Computed values

| crystal | space group | case | theory | remark | result |
|---|---|---|---|---|---|
| intermetallic LiMgCdIn | F-43m | wavelength: 250, thickness: 10 | PBEsol | - | CIE b* 12; chroma 13; solar absorptance of a flat surface 16 %; light transmittance τ_v of a layer of thickness 10 nm under daylight illumination 31 %; width of the photon-energy interval showing hyperbolic behaviour 0.00 eV; ΔR between polarizations at 250 nm 0 points |
| Li₂Ge₄O₉ | Pca2₁ | - | r²SCAN, averaged at 300 K | - | average hole effective mass 3.35 m₀ |
| LiSbTe₂ | Fd-3m | - | r²SCAN | without LO-TO splitting | maximum zone-center phonon frequency (no LO-TO splitting) 205 1/cm |
| SrMgZn₄P₄ (strontium magnesium zinc phosphide) | P2/m | - | r²SCAN | - | net spin moment 0.0 μB/atom |
| AgCNO | Cmcm | - | r²SCAN+rVV10 | - | ΔE_f 0.4 eV per atom |
| MnSiP | Aea2 | - | HSE06 | - | theoretical bandgap energy 1.0 eV |
| lithium orthoantimonate (Li₃SbO₄) | C2/m | - | r²SCAN | - | mass per unit volume 4.62 g/cm3; cohesive energy 4.34 eV per atom |
| LiSbS2 | C2/c | - | HSE06 | - | theoretical bandgap energy 0.9 eV |
| intermetallic Ca₂RhAg₃ | R-3m | - | PET-OMAD | - | isochore slope dP/dT at 300 K computed with a machine-learned force field 3.64 MPa/K |
| ThRuBe | P-6m2 | - | r²SCAN+rVV10 | - | volume per atom 18 A^3/atom |
| CaAuH (calcium gold hydride) | P4/nmm | - | HSE06 | - | theoretical minimum direct band gap 0.74 eV; theoretical band gap including spin-orbit coupling 0.54 eV; mass per unit volume 7.49 g/cm3; decomposition energy ΔE_d (compound minus competing phases) 57 meV per atom |
| KLiBe5F12 | P21 | - | r²SCAN+rVV10 | - | volume per atom 14 A^3/atom |